First-principles data

* Ir₄Ru₅ (I4/mmm, No. 139): PBEsol+DMFT largest persistent d-electron local moment in the paramagnet 0.113 μB, largest instantaneous d-shell moment m_inst 1.573 μB, QP mass enhancement 1.120